Computed values

According to r2SCAN+rVV10, GaSb3Se4Te2 (R3m) (+1.6% biaxial strain in the (0001) plane, other dimensions held) has a nearest-neighbor distance averaged over all atoms of 2.824 angstrom, a minimum first-shell coordination distance d_min of Se of 2.626 angstrom and a first-shell Se bond distance (max.) of 2.811 angstrom. At the r2SCAN level, tetragonal AuInAg2 intermetallic (#123) (on the lattice of AuInSn2) shows a nearest-neighbor distance averaged over all atoms of 3.025 angstrom and a mean distance between the silver site and the 13 closest atoms of 3.278 angstrom. At the r2SCAN level, cubic Rb2PdCuF6 (rubidium palladium copper fluoride) (#225) (on the lattice of Rb2PdAgF6) shows a nearest-neighbor distance averaged over all atoms of 2.312 angstrom and a mean distance between the copper site and the 6 closest atoms of 2.109 angstrom. At the r2SCAN+D3(BJ) level, HfVSe2Te2 (P2/m) (on the lattice of HfZrSe2Te2) shows a nearest-neighbor distance averaged over all atoms of 2.682 angstrom and a mean distance between the vanadium site and the 6 closest atoms of 2.722 angstrom. At the HSE06 level, Ge5Si (I-4m2) (+1.6% biaxial strain in the (001) plane, other dimensions held) shows a nearest-neighbor distance averaged over all atoms of 2.456 angstrom, a minimum first-shell coordination distance d_min of Ge of 2.439 angstrom and a first-shell Ge bond distance (max.) of 2.477 angstrom. At the HSE06 level, rhombohedral Pb3SnSTe3 (#160) (+2% uniaxial strain along [0001], other dimensions held) shows a nearest-neighbor distance averaged over all atoms of 3.085 angstrom, a minimum first-shell coordination distance d_min of Te of 3.093 angstrom and a first-shell Te bond distance (max.) of 3.395 angstrom. At the PBEsol level, rhombohedral GdGaO3 (gadolinium gallium oxide) (#167) (on the lattice of GdAlO3) shows a nearest-neighbor distance averaged over all atoms of 1.966 angstrom and a mean distance between the gallium site and the 6 closest atoms of 1.906 angstrom. According to HSE06, orthorhombic Cs3Au2I (cesium gold iodide) (#71) (on the lattice of Cs3Au2Br) has a nearest-neighbor distance averaged over all atoms of 3.666 angstrom and a mean distance between the iodine site and the 6 closest atoms of 3.774 angstrom. At the r2SCAN level, rhombohedral ScAlO3 (scandium aluminum oxide) (#148) (on the lattice of GaAlO3) shows a nearest-neighbor distance averaged over all atoms of 1.852 angstrom and a mean distance between the scandium site and the 6 closest atoms of 2.056 angstrom. At the r2SCAN level, CrCo2Al (Fm-3m) (+2% biaxial strain in the (001) plane, other dimensions held) shows a nearest-neighbor distance averaged over all atoms of 2.486 angstrom, a minimum first-shell coordination distance d_min of Co of 2.486 angstrom and a first-shell Co bond distance (max.) of 2.486 angstrom. At the r2SCAN level, monoclinic RuW2N3 (ruthenium tungsten nitride) (#8) (on the lattice of TiW2N3) shows a nearest-neighbor distance averaged over all atoms of 2.055 angstrom and a mean distance between the ruthenium site and the 6 closest atoms of 2.267 angstrom. According to r2SCAN, tetragonal TaRu2Si (tantalum ruthenium silicide) (#123) (on the lattice of WRu2Si) has a nearest-neighbor distance averaged over all atoms of 2.543 angstrom and a mean distance between the tantalum site and the 12 closest atoms of 2.788 angstrom.